DFT results

Calculations on MgVB4 in Immm with r²SCAN yield a magnitude of the V quadrupole coupling constant of 1.03 MHz, a highest zero-field quadrupole resonance frequency of the V nuclei of 0.219 MHz, an electric field gradient V_zz at B of 1.11 ×10²¹ V/m², a (V_xx − V_yy)/V_zz at the B site of 0.40, a magnitude of the B quadrupole coupling constant of 1.09 MHz and a highest zero-field quadrupole resonance frequency of the B nuclei of 0.558 MHz. Calculations on LaMgCu2Ge2 in P-3m1 with r²SCAN yield a magnitude of the Mg quadrupole coupling constant of 0.702 MHz, a highest zero-field quadrupole resonance frequency of the Mg nuclei of 0.211 MHz, an electric field gradient V_zz at Cu of 2.38 ×10²¹ V/m², a (V_xx − V_yy)/V_zz at the Cu site of 0.00, a magnitude of the Cu quadrupole coupling constant of 12.7 MHz and a highest zero-field quadrupole resonance frequency of the Cu nuclei of 6.33 MHz. Calculations on Ti2NbNi2 in P4/mbm with r²SCAN yield a magnitude of the Nb quadrupole coupling constant of 76.9 MHz, a highest zero-field quadrupole resonance frequency of the Nb nuclei of 12.8 MHz, an electric field gradient V_zz at Ni of 3.63 ×10²¹ V/m², a (V_xx − V_yy)/V_zz at the Ni site of 0.32, a magnitude of the Ni quadrupole coupling constant of 14.2 MHz and a highest zero-field quadrupole resonance frequency of the Ni nuclei of 7.24 MHz. With r²SCAN+rVV10, we obtain for C9H7N3OS in P-1 a magnitude of the S quadrupole coupling constant of 31.5 MHz and a highest zero-field quadrupole resonance frequency of the S nuclei of 18.0 MHz.